Calculated properties

r2SCAN+rVV10 run on amorphous As2Se3, reaction As-Se + NH3 → As-NH2 + H-Se of one molecule with one As-Se bond, at one 2.42 Å bond picked as typical, with the attacked As bonded to 3 Se, and the leaving Se to 2 As at an angle of 100° to the bond, before the molecule comes (remark: a learned potential made the glass) finished: Bader charge of the attacked As = 0.51 e, Bader charge of the leaving Se = -0.33 e